## Al2Co2Si (P-3m1, trigonal)
HISS results
elastic stiffness c33: 334.8 GPa
elastic stiffness c44: 126.9 GPa
ν (Hill average): 0.255
polycrystalline longitudinal elastic wave velocity vl: 7.944 km s⁻¹
transverse sound velocity vt of the polycrystalline aggregate: 4.556 km s⁻¹
Debye temperature ΘD from the average sound velocity: 653.3 K

## PdTa2 (P4/nmm, tetragonal)
GGA-PBEsol results
elastic stiffness c33: 296.2 GPa
elastic stiffness c44: 92.19 GPa
Drude plasma energy ħω_p averaged over directions: 5.040 eV
intraband plasma frequency ωp (E ∥ ab): 5.517 eV
c-axis Drude plasma frequency: 3.916 eV
directionally averaged resistivity–mean free path product: 9.167 10⁻¹⁶ Ω m²

## RhNi2Al3 (P4/mmm)
GGA-PBEsol results
elastic stiffness c33: 242.6 GPa
elastic stiffness c44: 127.7 GPa
Drude plasma energy ħω_p averaged over directions: 5.761 eV
intraband plasma frequency ωp (E ∥ ab): 5.774 eV
c-axis Drude plasma frequency: 5.737 eV
directionally averaged resistivity–mean free path product: 10.01 10⁻¹⁶ Ω m²

## CaLiCl3 (R3c, rhombohedral)
GGA-PBEsol results
elastic stiffness c33: 39.59 GPa
elastic stiffness c44: 14.60 GPa
ν (Hill average): 0.298
polycrystalline longitudinal elastic wave velocity vl: 4.486 km s⁻¹
transverse sound velocity vt of the polycrystalline aggregate: 2.406 km s⁻¹
Debye temperature ΘD from the average sound velocity: 282.9 K

## Pd4Ag4Ge (I4/mmm, tetragonal)
GGA-PBEsol results
elastic stiffness c33: 184.4 GPa
elastic stiffness c44: 53.73 GPa
ν (Hill average): 0.377
polycrystalline longitudinal elastic wave velocity vl: 4.329 km s⁻¹
transverse sound velocity vt of the polycrystalline aggregate: 1.927 km s⁻¹
Debye temperature ΘD from the average sound velocity: 259.9 K

## Zn2MgS3 (P-3m1, trigonal)
GGA-PBEsol results
elastic stiffness c33: 168.0 GPa
elastic stiffness c44: 48.77 GPa
ν (Hill average): 0.265
polycrystalline longitudinal elastic wave velocity vl: 6.152 km s⁻¹
transverse sound velocity vt of the polycrystalline aggregate: 3.479 km s⁻¹
Debye temperature ΘD from the average sound velocity: 453.9 K

## Pt2ZrSSe5 (P3m1, trigonal)
HSE06+D3(BJ) results
elastic stiffness c33: 57.61 GPa
elastic stiffness c44: 37.28 GPa
ν (Hill average): 0.206

## Mo3TaS4Se4 (P3m1, trigonal)
r²SCAN+D3(BJ) results
elastic stiffness c33: 55.31 GPa
elastic stiffness c44: 14.62 GPa
ν (Hill average): 0.235

## In2ZnMgSr (I-4m2, tetragonal)
GGA-PBEsol results
elastic stiffness c33: 64.98 GPa
elastic stiffness c44: 23.19 GPa
Drude plasma energy ħω_p averaged over directions: 5.293 eV
intraband plasma frequency ωp (E ∥ ab): 5.103 eV
c-axis Drude plasma frequency: 5.653 eV
directionally averaged resistivity–mean free path product: 13.94 10⁻¹⁶ Ω m²

## Nb4TaTiN6 (P-6m2, hexagonal)
GGA-PBEsol results
elastic stiffness c33: 670.3 GPa
elastic stiffness c44: 179.3 GPa
ν (Hill average): 0.251
polycrystalline longitudinal elastic wave velocity vl: 8.085 km s⁻¹
transverse sound velocity vt of the polycrystalline aggregate: 4.659 km s⁻¹
Debye temperature ΘD from the average sound velocity: 708.9 K

## Sr4ZnMg (P4/mmm)
GGA-PBEsol results
elastic stiffness c33: 26.98 GPa
elastic stiffness c44: 14.89 GPa
ν (Hill average): 0.223
polycrystalline longitudinal elastic wave velocity vl: 3.295 km s⁻¹
transverse sound velocity vt of the polycrystalline aggregate: 1.967 km s⁻¹
Debye temperature ΘD from the average sound velocity: 192.9 K

## CsCd2BO3Cl2 (R32)
LDA results
elastic stiffness c33: 21.95 GPa
elastic stiffness c44: 4.17 GPa
highest Gamma-point phonon wavenumber of the calculated cell: 1251 1/cm
ν (Hill average): 0.368
polycrystalline longitudinal elastic wave velocity vl: 3.285 km s⁻¹
transverse sound velocity vt of the polycrystalline aggregate: 1.503 km s⁻¹

## Zn5S4Te (R3m, rhombohedral)
GGA-PBEsol results
elastic stiffness c33: 133.8 GPa
elastic stiffness c44: 25.90 GPa
ν (Hill average): 0.305
polycrystalline longitudinal elastic wave velocity vl: 4.907 km s⁻¹
transverse sound velocity vt of the polycrystalline aggregate: 2.600 km s⁻¹
Debye temperature ΘD from the average sound velocity: 314.4 K

## PtNiCo2Zr8 (P422, tetragonal)
HSE results
elastic stiffness c33: 146.8 GPa
elastic stiffness c44: 28.70 GPa
ν (Hill average): 0.432
polycrystalline longitudinal elastic wave velocity vl: 4.152 km s⁻¹
transverse sound velocity vt of the polycrystalline aggregate: 1.433 km s⁻¹
Debye temperature ΘD from the average sound velocity: 182.6 K

## Fr4ZnP2 (R-3m)
GGA-PBEsol results
elastic stiffness c33: 32.34 GPa
elastic stiffness c44: 5.12 GPa
ν (Hill average): 0.295
polycrystalline longitudinal elastic wave velocity vl: 2.053 km s⁻¹
transverse sound velocity vt of the polycrystalline aggregate: 1.108 km s⁻¹
Debye temperature ΘD from the average sound velocity: 105.3 K

## Al4W2Sc (I4/mmm, tetragonal)
GGA-PBEsol results
elastic stiffness c33: 365.2 GPa
elastic stiffness c44: 76.45 GPa
ν (Hill average): 0.242
polycrystalline longitudinal elastic wave velocity vl: 6.099 km s⁻¹
transverse sound velocity vt of the polycrystalline aggregate: 3.559 km s⁻¹
Debye temperature ΘD from the average sound velocity: 463.2 K

## PtRhTi2Si2 (P-6m2, hexagonal)
r²SCAN results
elastic stiffness c33: 243.5 GPa
elastic stiffness c44: 44.53 GPa
ν (Hill average): 0.351
polycrystalline longitudinal elastic wave velocity vl: 5.730 km s⁻¹
transverse sound velocity vt of the polycrystalline aggregate: 2.742 km s⁻¹
Debye temperature ΘD from the average sound velocity: 378.6 K

## Al2Ni3Mo (P4/mmm, tetragonal)
BEEF-vdW results
elastic stiffness c33: 210.9 GPa
elastic stiffness c44: 135.3 GPa
ν (Hill average): 0.306
polycrystalline longitudinal elastic wave velocity vl: 6.281 km s⁻¹
transverse sound velocity vt of the polycrystalline aggregate: 3.322 km s⁻¹
Debye temperature ΘD from the average sound velocity: 476.0 K

## PtRu3Y2 (R-3m, rhombohedral)
r²SCAN results
elastic stiffness c33: 275.3 GPa
elastic stiffness c44: 73.98 GPa
ν (Hill average): 0.344
polycrystalline longitudinal elastic wave velocity vl: 5.000 km s⁻¹
transverse sound velocity vt of the polycrystalline aggregate: 2.435 km s⁻¹
Debye temperature ΘD from the average sound velocity: 311.6 K

## VMoC2 (P6_3/mmc, hexagonal)
GGA-PBEsol results
elastic stiffness c33: 743.3 GPa
elastic stiffness c44: 230.6 GPa
ν (Hill average): 0.242
polycrystalline longitudinal elastic wave velocity vl: 9.182 km s⁻¹
transverse sound velocity vt of the polycrystalline aggregate: 5.359 km s⁻¹
Debye temperature ΘD from the average sound velocity: 831.0 K

## KLiS (P-6m2)
GGA-PBEsol results
elastic stiffness c33: 49.86 GPa
elastic stiffness c44: 13.48 GPa
ν (Hill average): 0.231
polycrystalline longitudinal elastic wave velocity vl: 5.285 km s⁻¹
transverse sound velocity vt of the polycrystalline aggregate: 3.124 km s⁻¹
Debye temperature ΘD from the average sound velocity: 366.1 K

## Ti2ZrN3 (I4/mmm)
GGA-PBEsol results
elastic stiffness c33: 567.2 GPa
elastic stiffness c44: 143.1 GPa
ν (Hill average): 0.237
polycrystalline longitudinal elastic wave velocity vl: 9.095 km s⁻¹
transverse sound velocity vt of the polycrystalline aggregate: 5.339 km s⁻¹
Debye temperature ΘD from the average sound velocity: 810.3 K

## RaSnCl6 (R-3)
GGA-PBEsol results
elastic stiffness c33: 68.14 GPa
elastic stiffness c44: 14.33 GPa
highest Gamma-point phonon wavenumber of the calculated cell: 300.2 1/cm
ν (Hill average): 0.279
polycrystalline longitudinal elastic wave velocity vl: 2.905 km s⁻¹
transverse sound velocity vt of the polycrystalline aggregate: 1.609 km s⁻¹

## FrAgCuPo2 (I-4m2)
GGA-PBEsol results
elastic stiffness c33: 30.71 GPa
elastic stiffness c44: 7.45 GPa
ν (Hill average): 0.364
polycrystalline longitudinal elastic wave velocity vl: 2.055 km s⁻¹
transverse sound velocity vt of the polycrystalline aggregate: 0.949 km s⁻¹
Debye temperature ΘD from the average sound velocity: 100.3 K